Compound, Space group, Functional, Remark, Energy of mixing from AlN and InN in the Fm-3m structure [meV/atom]
AlInN2, P4/mmm, LDA (VWN), doubtful: it includes the strain energy of another functional's geometry, 291.3
ordered Al0.25In0.75N, "Pm-3m, cubic", DFT-PBEsol, doubtful: the cell and its end members may not have kept one structure, 175.9